We ran r²SCAN on YIn4N5 (I4/mmm) (on the lattice of YSc4N5) (remark: without LO-TO splitting) and found that its highest optical phonon frequency at Γ is 631 1/cm.